At the harmonic transition-state theory on r2SCAN+rVV10//rev-vdW-DF2 level, dissociation of adsorbed cyclo[C(CH(CH₃)₂)CH₂CH₂CH(CH₃)CH₂CH₂] into cyclo[C(CH(CH₃)₂)CH₂CH₂CH(CH₃)CH₂CH]* and H* on Ru(101̄5) (remark: the same calculation in rev-vdW-DF2 missed its lab check on barriers) shows a log10 k_f(200 °C) in s⁻¹ of 13.0, a log10 k_f(300 °C) in s⁻¹ of 13.1, a log10 k_f(400 °C) in s⁻¹ of 13.1 and a common logarithm of the rate constant of the back reaction in s⁻¹ per site, at 300 °C and unit coverages of 5.2. At the harmonic transition-state theory on RPBE//rev-vdW-DF2 level, the reaction MoCl4* → MoCl3* + Cl* on Mo(110) precovered with 23.2 B per nm² (1.12 nm² cell) (remark: an adsorbed state may be short-lived; the barrier may be too low, as DFT didn't follow the whole path; may be too fast, as any rise to the separated fragments isn't counted) shows a log10 k_f(200 °C) in s⁻¹ of 5.5, a log10 k_f(300 °C) in s⁻¹ of 6.9 and a log10 k_f(400 °C) in s⁻¹ of 7.8.